Computed values

When Si: silicon with 3 C, 1 O and 1 H added, in charge state −1, structure 9bdbd8 is calculated with PBEsol, the E − E_start is -2.12 eV.